Calculated properties

Compound, Symmetry, Method, Remark, Mean atomic volume [Å3/atom]
half-Heusler YbPdBi, -, MACE-MPA-0 (machine-learned potential), -, 25
rhombohedral Pt4Ag, R-3m, PET-MAD-S 1.6 (machine-learned potential), -, 16
Mg4ZnCd5Se8Te2, Cm, DFT-PBEsol, -, 28
monoclinic MnRuBi2P2, Pm, DFT-PBEsol, doubtful: it relaxed to a cell whose proportions differ from the given one's by over 8%, 18
monoclinic Pt3Ge2Si2, C2/m, DFT-r2SCAN, -, 17
trigonal Cd2HgSe2Te, P3m1, DFT-PBEsol, -, 30
NaHS, Pmc21, DFT-PBEsol, -, 22
AgCu2Al, Pmmn, EAM (force field), -, 15
trigonal Li3PrSb2, P-3m1, DFT-PBEsol, -, 22
monoclinic AuClF, C2/c, rVV10, -, 20
monoclinic Zr3Nb2N5, C2/m, DFT-PBEsol, -, 11
tetragonal Nb2Rh, I4/mcm, DFT-PBEsol, -, 17
tetragonal RhPt2Ni5, I4/mmm, DFT-r2SCAN, -, 12
VCo2Sn3, Cmmm, SevenNet-0 (machine-learned potential), -, 18
orthorhombic PdGeS3, Cmc2_1, rev-vdW-DF2, -, 21
monoclinic Ba3Ag2Sn2, C2/m, DFT-r2SCAN, -, 36